Simulation summary

hybrid DFT (HSE06) gives Na2Ta2SeS3 [P3m1] a m_e* of 0.47 mₑ. DFT (r2SCAN) predicts that ZnMgSiO4 [P2/m, no. 10] has a m_e* of 0.37 mₑ. DFT (r2SCAN) gives GaAgMg2Se4 [I-42m, no. 121] a m_e* of 0.17 mₑ. r²SCAN+SOC predicts that CaRb2Cl2I2 [I4/mmm, no. 139] has a m_e* of 0.36 mₑ. r²SCAN-L predicts that Cd2SPo [I-42d] (remark: doubtful: the gap is so narrow that the bands may be inverted) has a m_e* of 0.04 mₑ. HSE12s predicts that a 2D form of WO2Cl2 [Cc, no. 9] (number of layers: 1) has a m_e* of 0.48 mₑ. DFT (PBEsol) predicts that Pb5SSe2Te2 [I4mm, no. 107] has a m_e* of 0.56 mₑ. TM predicts that TlYSSe [P6_3mc, no. 186] (remark: doubtful) has a m_e* of 0.47 mₑ. r²SCAN+D4 gives a 2D form of Bi3Sb3S2Te7 [P1, no. 1] (layer count 2) a m_e* of 0.24 mₑ. TASK gives Al2SiTe [I-42d] (remark: doubtful) a m_e* of 0.33 mₑ. DFT (PBEsol) gives RbLiMoO4 [P63] (remark: doubtful) a m_e* of 5.07 mₑ. DFT (LDA) gives a sheet of GeGaSbSe [P3m1] (1 layer) a m_e* of 0.15 mₑ. r²SCAN+D3(BJ) predicts that a sheet of HfSn2S4Se2 [C2/m] (1 layer) has a m_e* of 0.62 mₑ. rVV10 gives a sheet of SnGeBi4Te8 [P2/m] (2 layers) a m_e* of 0.10 mₑ. DFT (r2SCAN) predicts that AgCuSiSSe2 [P2_1, no. 4] has a m_e* of 0.17 mₑ. DFT (LDA) gives AgMgRbTe2 [I-4m2, no. 119] a m_e* of 0.15 mₑ. DFT (PBEsol) gives SrCaSb2O2Se3 [Cm] (remark: doubtful) a m_e* of 0.34 mₑ. rVV10 predicts that SnInScF6 [P3, no. 143] has a m_e* of 0.78 mₑ. BLYP gives SnNbTaO6 [Cm, no. 8] a m_e* of 1.15 mₑ. DFT (PBEsol) predicts that ZrLi2Na2O4 [C2/m, no. 12] has a m_e* of 0.60 mₑ. r²SCAN+D3(BJ) gives a 2D form of TiP2S6 [R3, no. 146] (layer count 2) a m_e* of 2.22 mₑ. HLE16 predicts that ordered Hg0.25Mg0.75Te [Cm, no. 8] has a m_e* of 0.18 mₑ. HSE12s gives a 2D form of Sb2S3 [P-1, no. 2] (layer count 2) a m_e* of 0.68 mₑ. DFT (r2SCAN) gives Bi2Li2SrBaTe6 [Pm, no. 6] a m_e* of 0.23 mₑ. r²SCAN+D3(BJ) gives CuC4N3 [Ima2, no. 46] (remark: doubtful: it relaxed to a cell whose proportions differ from the given one's by over 8%) a m_e* of 1.98 mₑ. DFT (PBEsol) predicts that AgAu3Cd2O8 [P-1] has a m_e* of 1.20 mₑ. DFT (PBEsol) predicts that Al2GaInO6 [C2/c, no. 15] has a m_e* of 0.31 mₑ. GAM predicts that Mg2SbAsTe4Br2 [Cm, no. 8] (remark: doubtful) has a m_e* of 0.32 mₑ. DFT (PBEsol) predicts that SrLi2AsH [Cmcm, no. 63] has a m_e* of 0.72 mₑ. DFT (PBEsol) predicts that SrPb2Te3 [P-3m1] has a m_e* of 0.16 mₑ. r²SCAN+D3(BJ) predicts that a 2D form of Al2Se5 [C2/m, no. 12] (layer count 2) has a m_e* of 0.29 mₑ. DFT (PBEsol) gives Tl2MgSiTe4 [I-42m, no. 121] a m_e* of 0.31 mₑ.